First-principles data

crystal & case & theory & remark & result \\
\hline
hydroxylated rutile SnO₂(110) with 4.7 on-top OH and 4.7 bridging OH per square nanometre & reaction O-InMe2* + H2O → O-InMe(OH)* + CH4 (co-reactant's ligand exchange; following O-H* + InMe3 → O-InMe2* + CH4; the grafted In is bonded to one O and one OH of the surface), cell cross-section 1.29 nm² parallel to the surface & r²SCAN+rVV10 & not checked against measurements; sensitive to the slab's thickness & adsorption energy before reaction, E(adsorbed) − E(separated) -0.77 eV; reaction energy ΔE, separated reactants → separated products -1.03 eV; reaction energy to the adsorbed product state, referenced to the separated reactants, before desorption -1.19 eV; desorption energy E_des (gaseous product) 0.16 eV \\
single carbon solute atom on a substitutional site 2.1 Å below the (110) surface of molybdenum & structural relaxation displaces carbon from the site & rev-vdW-DF2 & a host atom moved far off its site & signed vertical distance of C above the clean slab's top atoms -2.98 angstrom; C offset from the lattice site 1.16 angstrom; C–Mo nearest-neighbour distance 2.11 angstrom; Bader charge on C -1.31 e; max. host atom displacement 1.47 angstrom \\
Al interstitial in a-Ta₇₅Si₂₅ & relaxation started from the biggest holes in the network, averaged over sites & r2SCAN & a learned potential made the glass & QB(Al), relaxed site 1.05 e; QTAIM atomic volume of Al at the equilibrium position 8.8 Å^3; atomic magnetic moment of Al at a local energy minimum 0.0 Bohr magnetons; separation of the aluminum atom from its closest neighbor in the relaxed state 2.42 angstrom \\
step Al(CH₃)(ad) + H(ad) → CH₄(ad) + Al(ad) on the Ru (101̄5) facet & - & RPBE//rev-vdW-DF2 & - & reaction barrier referenced to the separately adsorbed reactants 1.41 eV \\
amorphous Hf2Si2O5N2 & reaction Si-N + H2O → Si-OH + H-N of one molecule with one Si-N bond, at one 1.7 Å bond picked as typical, with the attacked Si bonded to 2 O and 2 N, and the leaving N to 3 Si at angles of 122° and 123° to the bond & PBE0-D3(BJ) on r²SCAN+rVV10 geometries & barely checked against measurements; a learned potential made the glass; other bonds change too; probably about 0.2 eV too low, to judge by coupled cluster on molecules; the search is unsure in glasses with a metal; the highest of 2 saddles; the attacked bond doesn't fully break; a higher saddle may lie on the way & TS energy (relative to the isolated molecule and bare glass) 1.30 eV \\
gas-phase ion-pair formation e⁻ + AlMe(OAc) → AlMe⁺ + OAc⁻ + e⁻ & - & r²SCAN-D4//ωB97X-D3(BJ) & not checked against measurements & thermochemical threshold at 0 K 8.88 eV \\
hydroxylated monoclinic ZrO₂(1̄11) facet bearing 4.5 bridging OH groups per square nanometer & tricarbonyl(trimethylenemethane)ruthenium adsorbed on a full inhibitor layer of trimethoxy(propyl)silane (bound by Si(nPr)(OMe)3 + H* → SiC5H13O2* + CH4O; 2.3 per nm²), cell footprint 1.33 nm² & transition-state theory on HSE06-D3(BJ)//r²SCAN+rVV10 & not checked against measurements; with estimated vibrations & log10 k_des (k_des in s⁻¹) for desorption of the intact molecule at 150 °C 11.9; log10 k_des (k_des in s⁻¹) for desorption of the intact molecule at 250 °C 13.0 \\
Ti(NH2)F3 adsorbed on N/Ti-terminated TiN(100) & - & rev-vdW-DF2 & - & q_ads (Bader) -0.78 e; adsorbate-induced work function change, one adsorbate per 1.07 nm² 0.33 eV; highest unscaled harmonic adsorbate frequency ω_max 3468 cm^-1 \\
gaseous IrCp(NH3) & name: ammine(cyclopentadienyl)iridium & ωB97X-D3(BJ) & - & Hirshfeld charge on Ir -0.12 e; Hirshfeld fragment charge of Cp -0.15 e; Hirshfeld fragment charge of the coordinated ammonia molecule 0.27 e; Hirshfeld atomic spin population of iridium 1.56; Hirshfeld spin on Cp 0.36; Hirshfeld spin population on the NH3 ligand 0.08 \\
initially bare Ag(100), after adsorbing 0.8 Cl per nm² & reaction 1/2 Cl2(g) → Cl(surface), 1.33 nm² cell & RPBE//r²SCAN+rVV10 & r2SCAN+rVV10 missed its lab check & mean differential reaction energy over the range from zero to this coverage -1.37 eV \\
amorphous HfO₂ surface with an OH density of 6.7 nm⁻² & reaction O-[C3H9Si]* + Hf(NMe2)4 → O-Hf(NMe2)3* + [C3H9Si]NMe2 (Hf(NMe2)4 = tetrakis(dimethylamido)hafnium) at a full inhibitor layer of hexamethyldisilazane (bound by SiMe3(NHSiMe3) + H* → SiC3H9* + SiC3H11N; 2.5 per nm²), lateral cell area 1.19 nm², under 10 Pa of gas & transition-state theory on r²SCAN+rVV10 & not checked against measurements; an unconfirmed saddle; one patch of a glass that a learned potential made; other bonds change too; with estimated vibrations & log10 of the first-order pre-exponential factor for reaction of the adsorbed species in s⁻¹ at 250 °C 7.2; log10(k/s⁻¹) from the adsorbed state at 250 °C -9.4 \\
amorphous SiO₂ surface with an OH density of 4.1 nm⁻² & reaction [C2H5O]* + MoO2Cl2 → Cl* + [C2H5O]MoO2Cl at a full inhibitor layer of ethanol (bound by EtOH + OH* → C2H5O* + H2O; 3.4 per nm²), lateral cell area 1.45 nm², under 10 Pa of gas & transition-state theory on rev-vdW-DF2//r²SCAN+rVV10 & not checked against measurements; an unconfirmed saddle; one patch of a glass that a learned potential made; the slab has a lower form; with estimated vibrations & common logarithm of the net per-site reaction rate in s⁻¹ at 250 °C, competition from other reactions ignored -7.6; common logarithm of the net per-site reaction rate in s⁻¹ at 400 °C, competition from other reactions ignored -6.1; common logarithm of the net per-site reaction rate in s⁻¹ at 550 °C, competition from other reactions ignored -5.2 \\